crystal, space group, theory, remark, result
CaB2SiO6, R-3, MACE-MPA-0+D3(BJ) (machine-learned potential), -, formation energy -2.92 eV per atom
Sn₂InSb₃, "I4/mmm, no. 139", LDA, doubtful, density of states within about 0.4 eV of the Fermi level 0.499 states/eV per atom